DFT results

PBEsol on HSE06 geometries gives the Si_{C}-H_{i} complex in 4H-silicon carbide (4H polytype, charge 0, spin 1/2, on the hexagonal site of C, about Cs symmetry, nucleus: Si with 3 C at 1.87 Å and 1 Si at 2.15 Å, 2.5 Å from the atom with the most spin, mean of 2 alike) (remark: this charge is never the stable one) a ∫(ρ↑ − ρ↓) dV over the atom's Voronoi cell of 0.015 electrons.
r²SCAN on HSE06 geometries predicts that N_{i} in baddeleyite-type hafnium oxide (charge +2, spin 1/2, about C1 symmetry, nucleus: Hf with 7 O at 2.02 to 2.24 Å and 1 N at 2.59 Å, 2.59 Å from the atom with the most spin) has a ∫(ρ↑ − ρ↓) dV over the atom's Voronoi cell of 0.001 electrons.
r²SCAN on HSE06 geometries predicts that Y_{i} in silicon (charge +2, spin 1/2, about C3v symmetry, nucleus: Si with 4 Si at 2.35 to 2.36 Å, 4.55 Å from the atom with the most spin, mean of 3 alike) has a ∫(ρ↑ − ρ↓) dV over the atom's Voronoi cell of 0.005 electrons.
r²SCAN on HSE06 geometries predicts that a vacancy of Ga next to a vacancy of P in zinc-blende GaP in F-43m (charge +2, spin 1, about Cs symmetry, nucleus: Ga with 4 P at 2.35 to 2.37 Å, 4.43 Å from the atom with the most spin, mean of 2 alike) has a ∫(ρ↑ − ρ↓) dV over the atom's Voronoi cell of 0.003 electrons.
r²SCAN on HSE06 geometries predicts that C_{Si} in β-silicon nitride (charge -1, spin 1/2, about C1 symmetry, nucleus: Si with 4 N at 1.72 to 1.75 Å, 2.72 Å from the atom with the most spin) (remark: this charge is never the stable one) has a ∫(ρ↑ − ρ↓) dV over the atom's Voronoi cell of 0.014 electrons.
r²SCAN on HSE06 geometries gives P on Si's site next to interstitial O in α-quartz SiO2 in P3221 (charge 0, spin 1/2, about C2 symmetry, nucleus: Si with 4 O at 1.61 to 1.62 Å, 3.26 Å from the atom with the most spin, mean of 2 alike) a ∫(ρ↑ − ρ↓) dV over the atom's Voronoi cell of 0.000 electrons.
r²SCAN on HSE06 geometries gives the Va_{As}-H_{i} complex in gallium arsenide (charge +1, spin 1/2, about Cs symmetry, nucleus: Ga with 3 As at 2.46 to 2.48 Å and 1 H at 2.79 Å, with the most spin) (remark: this charge is never the stable one) a ∫(ρ↑ − ρ↓) dV over the atom's Voronoi cell of 0.352 electrons.